Computed values

[vdW-DF-C09] TaNi2P2, (11-20) film, about 15 Å thick (on the ordered crystal's own axes): workfunction = 4.79 eV
[MACE-MPA-0 (machine-learned potential)] L12 Pd3Sn [Pm-3m], Ca substituting for Sn, 1 in 8: substitution energy = -0.03 eV